{"compound": "(11-20) rhombohedral Al2In3N2P3 surface", "space_group": "R3m, #160", "system": "5.7 Å film", "method": "r²SCAN", "conduction band minimum below the vacuum level [eV]": 4.47}
{"compound": "monoclinic Ag2Co2Cu3", "space_group": "C2/m, #12", "method": "r²SCAN", "remark": "doubtful: it includes the strain energy of another functional's geometry", "ΔH_f [eV/atom]": 0.24}
{"compound": "trigonal As2Cl9Cs3", "space_group": "P-3m1, #164", "system": "Ba substituting for Cs (Ba_Cs) (site 2 of 2), 1 in 6", "method": "SevenNet-0 (machine-learned potential)", "substitutional energy [eV]": -2.27}
{"compound": "orthorhombic F5O3V4", "space_group": "Imm2, #44", "system": "Zr substituting for vanadium (Zr_V) (next to 3 F and 3 O), 1 in 12", "method": "HSE06", "remark": "doubtful: the cells may be in different spin or electronic states, so their differences needn't come from the stated change", "theoretical largest gap near E_F [eV]": 1.312, "theoretical energy gap between occupied and unoccupied states [eV]": 1.312, "highest spin moment of any atom [μ_B]": 2.369}
{"compound": "stannite-type CZGeS", "system": "Te substituting for Zn (Te_Zn), 1 in 5", "method": "HSE06", "theoretical largest gap near E_F [eV]": 1.584, "theoretical energy gap between occupied and unoccupied states [eV]": 1.584, "expt.": "undoped Cu2ZnGeS4 (stannite, I-42m): band gap = 2.25 eV (300 K, direct)"}
{"compound": "C2SiTi3 MAX phase", "system": "Sn substituting for Si (Sn_Si), 1 in 8", "method": "r²SCAN", "lattice parameter a [Å]": 3.076, "cell length c [Å]": 17.82, "average nearest-neighbor distance at the 6-coordinate dopant site [Å]": 2.798, "relative variation of the volume per atom [%]": 1.342}
{"compound": "(100) tetragonal Al4Ni3Ti surface", "space_group": "I4/mmm, #139", "system": "3.9 Å film", "method": "HSEsol", "net spin moment [μ_B/atom]": 0.26}
{"compound": "monoclinic ClFeLiMoO4", "space_group": "P21/m, #11", "system": "Ag substituting for Fe (Ag_Fe), 1 in 4", "method": "r²SCAN", "total magnetization of the cell [μ_B]": 13, "highest spin moment of any atom [μ_B]": 3.742}
{"compound": "monoclinic Co2Ir3Ru2", "space_group": "C2/m, #12", "method": "vdW-DF2", "electronic density of states near the Fermi level (within about 0.2 eV) [states/eV per atom]": 1.243, "spin polarization near the Fermi level [%]": -5.36, "highest spin moment of any atom [μ_B]": 1.280}
{"compound": "(110) tetragonal CoFe2 surface", "space_group": "I4/mmm, #139", "system": "7.9 Å film", "method": "PBEsol", "specific surface energy [J/m^2]": 2.77}
{"compound": "trigonal SiTiZr", "space_group": "P31m, #157", "system": "neutral Si antisite on the Ti site (Si_Ti), 27-atom cell, from the pure elements", "method": "HSE06", "remark": "doubtful: it includes the strain energy of another functional's geometry", "formation energy [eV]": 0.97}
{"compound": "tetragonal Ag8Sn", "space_group": "I4/mmm, #139", "method": "SevenNet-l3i5 (machine-learned potential)", "compression modulus [GPa]": 83}